Computed values

At the r²SCAN level, CuRh2Sr3 in R-3c shows a lightness in the CIE L*a*b* color space of 74, an a* of 0.00, a b* (CIELAB color) of 4 and a chroma C* of 4. According to r²SCAN, PtLi in P-6m2 has a lightness in the CIE L*a*b* color space of 81, an a* of 0.00, a b* (CIELAB color) of 5 and a chroma C* of 5. At the r²SCAN level, AuCa3Sr in P2_1/m shows a lightness in the CIE L*a*b* color space of 85, an a* of 1, a b* (CIELAB color) of 5 and a chroma C* of 5. At the r²SCAN level, Pd8BaP2 in C2/m shows a lightness in the CIE L*a*b* color space of 79, an a* of 0.00, a b* (CIELAB color) of 3 and a chroma C* of 3.